When electrons in Mg7SiN6 (Ibam, #72) is calculated with HSE06 + SOC, the Seebeck coefficient at 300 K (doping 1e+18 per cm³) is -330 μV/K, the Seebeck coefficient at 300 K (doping 1e+19 per cm³) is -149 μV/K and the Seebeck coefficient at 300 K (doping 1e+20 per cm³) is -41 μV/K. We ran r2SCAN + SOC on holes in beta-HfNBr (R-3m) and found that its Seebeck coefficient at 300 K (doping 1e+18 per cm³) is 519 μV/K, its Seebeck coefficient at 300 K (doping 1e+19 per cm³) is 323 μV/K, its Seebeck coefficient at 300 K (doping 1e+20 per cm³) is 140 μV/K and its Seebeck coefficient at 300 K (doping 1e+21 per cm³) is 35 μV/K. When holes in MgAs2O6 (P-31m) is calculated with r2SCAN + SOC, the Seebeck coefficient at 300 K (doping 1e+18 per cm³) is 805 μV/K, the Seebeck coefficient at 300 K (doping 1e+19 per cm³) is 607 μV/K, the Seebeck coefficient at 300 K (doping 1e+20 per cm³) is 409 μV/K and the Seebeck coefficient at 300 K (doping 1e+21 per cm³) is 213 μV/K. We ran HSE06 + SOC on holes in Zn2InPN4 (Pmn2_1, #31) and found that its Seebeck coefficient at 300 K (doping 1e+18 per cm³) is 590 μV/K, its Seebeck coefficient at 300 K (doping 1e+19 per cm³) is 393 μV/K, its Seebeck coefficient at 300 K (doping 1e+20 per cm³) is 207 μV/K and its Seebeck coefficient at 300 K (doping 1e+21 per cm³) is 59 μV/K. When electrons in MgBeTe2 (magnesium beryllium telluride) (P-4m2, #115) is calculated with r2SCAN + SOC, the Seebeck coefficient at 300 K (doping 1e+18 per cm³) is -524 μV/K, the Seebeck coefficient at 300 K (doping 1e+19 per cm³) is -330 μV/K, the Seebeck coefficient at 300 K (doping 1e+20 per cm³) is -153 μV/K and the Seebeck coefficient at 300 K (doping 1e+21 per cm³) is -41 μV/K. We ran HSE06 + SOC on electrons in RhSnS (rhodium tin sulfide) (P2_1/c, #14) and found that its Seebeck coefficient at 300 K (doping 1e+18 per cm³) is -651 μV/K, its Seebeck coefficient at 300 K (doping 1e+19 per cm³) is -453 μV/K, its Seebeck coefficient at 300 K (doping 1e+20 per cm³) is -258 μV/K and its Seebeck coefficient at 300 K (doping 1e+21 per cm³) is -90 μV/K. When electrons in Sc2TeSe2 (Immm, #71) is calculated with HSE06 + SOC, the Seebeck coefficient at 300 K (doping 1e+18 per cm³) is -514 μV/K, the Seebeck coefficient at 300 K (doping 1e+19 per cm³) is -322 μV/K, the Seebeck coefficient at 300 K (doping 1e+20 per cm³) is -160 μV/K and the Seebeck coefficient at 300 K (doping 1e+21 per cm³) is -44 μV/K. We ran r2SCAN + SOC on holes in Cu3Ta7O19 (copper tantalum oxide) (P6_3/m, #176) (remark: The undoped crystal's own electrons and holes change the coefficient by 10 μV/K or more up to 10¹⁸ per cm³ at 900 K, and the second set's often at heavier doping and lower temperature too. Those values hang on the gap, and on giving electrons and holes the same relaxation time. r2SCAN usually makes a gap too narrow. In the DFT code and without spin-orbit coupling, HSE06 gives these bands a gap of 2.45 eV) and found that its Seebeck coefficient at 300 K (doping 1e+18 per cm³) is 681 μV/K, its Seebeck coefficient at 300 K (doping 1e+19 per cm³) is 483 μV/K, its Seebeck coefficient at 300 K (doping 1e+20 per cm³) is 291 μV/K and its Seebeck coefficient at 300 K (doping 1e+21 per cm³) is 131 μV/K.